AgCuAuInBi2 (space group No. 6), 2 + 2 superlattice
functional: DFT (r2SCAN)
R at 589 nm: 69.75 %
n at 589 nm: 2.120
absorption index k at 589 nm: 4.277
n at 193 nm: 0.859
absorption index k at 193 nm: 1.839

Ti2Co4IrPt (space group P4/mmm), 1 + 1 superlattice
functional: BEEF-vdW
density of electronic states g(E) within roughly 0.4 eV on either side of the Fermi level: 1.174 states/eV per atom

TaMoV2C2 (space group No. 6)
functional: OFR2
remark: doubtful: it includes the strain energy of another functional's geometry
heat of formation: -0.5 eV/atom

Fe3Co2Ir2Cu (space group P4/mmm), 2 + 2 superlattice
functional: MACE-MPA-0 (machine-learned potential)
average volume per atom: 13 Å³/atom

Cr3N (space group No. 182)
functional: hybrid DFT (HSE06)
calculated bandgap: 0.0 eV

Nb6GeSb (space group Pm-3), 1 + 1 superlattice
functional: DFT (r2SCAN)
average volume per atom: 18 Å³/atom

Fe2Pt3Ni (space group No. 123)
functional: DFT (r2SCAN)
density of electronic states g(E) within roughly 0.4 eV on either side of the Fermi level: 0.809 states/eV per atom
spin polarization ratio near the Fermi energy: -60.78 %
largest local spin magnetic moment μ_spin: 3.281 Bohr magnetons

AgCu3Au3In (space group P-6m2), 1 + 1 superlattice
functional: TM
remark: doubtful: the k-mesh, or the interpolation on it, may be too coarse
density of electronic states g(E) within roughly 0.4 eV on either side of the Fermi level: 0.267 states/eV per atom

Te2Se, free-standing 2D crystal, two layers, parallel, Te over Te
functional: DFT (LDA)
remark: doubtful: a label or description may not fit the structure that was computed
CBM depth below vacuum: 5.4 eV

Po3AsP (space group No. 13), 2 + 2 superlattice
functional: r2SCAN+D3(BJ)
mean separation ⟨d⟩ between phosphorus and its 6 closest neighbors: 2.926 Å
mean separation ⟨d⟩ between arsenic and its 6 closest neighbors: 2.984 Å

LiCaCl3 (space group R3c)
functional: hybrid DFT (HSE06)
heat of formation: -2.3 eV/atom

Cu4SnGeS2Te4 (space group Pmm2), 1 + 1 superlattice
functional: DFT (r2SCAN)
average volume per atom: 25 Å³/atom